formula & space group & method & result & experiment \\
\hline
orthorhombic Ni$_2$Ca$_3$Ge$_7$ & Cmmm & DFT (r2SCAN) & Bader partial charge averaged over Ca sites 1.37 e; Bader partial charge averaged over Ni sites -0.47 e; Bader partial charge averaged over Ge sites -0.45 e & - \\
tetragonal Ni$_{12}$CoV$_3$ & P4/mmm & DFT (r2SCAN) & Bader partial charge averaged over V sites 1.16 e; Bader partial charge averaged over Co sites 0.26 e; Bader partial charge averaged over Ni sites -0.31 e & - \\
monoclinic CaP$_4$ & P2$_1$/c & DFT (r2SCAN) & theoretical lowest direct bandgap 1.17 eV & - \\
tetragonal CuRuYGe$_2$ & I$\bar{4}$m2 & DFT (r2SCAN) & plasma energy ħω_p 3.36 eV; rms band velocity at the Fermi level 3.89 ×10⁵ m/s; bulk resistivity × electron mean free path 18.4 ×10⁻¹⁶ Ω m²; ω$_p$,min 3.18 eV; largest principal value of ω$_p$ 3.70 eV; resistivity scaling figure of merit ρλ for the best axis 16.1 ×10⁻¹⁶ Ω m² & - \\
orthorhombic AlRb$_2$BS$_4$ & Fddd & r²SCAN+rVV10 & Rb 4p orbital occupancy per atom 6.0; VBM-referenced center of mass of the occupied Rb 4p partial DOS -10.64 eV; Al 3p orbital occupancy per atom 1.7; B 2p orbital occupancy per atom 2.3; S 3p orbital occupancy per atom 4.8; VBM-referenced center of mass of the occupied S 3p partial DOS -2.23 eV & - \\
orthorhombic BiSO$_4$F & Pnma & DFT (r2SCAN) & Bi 6s orbital occupancy per atom 1.9; VBM-referenced center of mass of the occupied Bi 6s partial DOS -7.65 eV; Bi 6p orbital occupancy per atom 1.1; VBM-referenced center of mass of the occupied Bi 6p partial DOS -5.16 eV; S 3p orbital occupancy per atom 1.2; VBM-referenced center of mass of the occupied S 3p partial DOS -6.23 eV & - \\
tetragonal Ru$_2$FeZrC & P4/mmm & DFT (r2SCAN) & cell volume per atom 13 Å3/atom & - \\
LaMgIr & Pnma & DFT (r2SCAN) & worst-axis resistivity scaling figure of merit ρ$_0$ × λ 30.3 ×10⁻¹⁶ Ω m² & - \\
monoclinic Zr$_4$MnTe$_8$ & C2/m & r²SCAN+rVV10 & largest spin magnetic moment in an atom-centered sphere 4.17 μ_B & - \\
Cs2CaTa2O7 & I4/mmm & DFT (r2SCAN) & nearest-neighbour bond length d(Ta–O) 1.86 Å; nearest-neighbour bond length d(Ca–O) 2.71 Å; nearest-neighbour bond length d(Cs–O) 2.91 Å & - \\
tetragonal Ag$_2$CaO$_4$ & I4$_1$/a & DFT (r2SCAN) & conduction-band density-of-states effective mass 2.3 m0; N$_c$ at room temperature 8.5e+19 per cm³; splitting between the lowest and second-lowest conduction bands 0.73 eV; valence-band hole effective mass 4.5 m0; m$_h$* (DOS) 15 m0; effective density of states in the valence band at room temperature 1.4e+21 per cm³ & - \\
rhombohedral Mg$_3$Sb$_2$ & R$\bar{3}$c & r²SCAN+rVV10 & ΔE$_{hull}$ 52 meV per atom; energy of cohesion 2.65 eV per atom; D$_{calc}$ 3.87 g/cm3; formation energy E$_f$ calculated with spin–orbit coupling (SOC) -0.440 eV per atom & Mg3Sb2 (P-3m1): density = 4.088 g/cm³ (298 K), formation enthalpy = -68.1 kcal/mol \\